Calculated properties

formula & symmetry & functional & volume [Å³ per atom] \\
\hline
ordered Sn₀.₇₅Ge₀.₂₅O₂ & Cmmm & rigid-ion Morse (force field) & 11.3 \\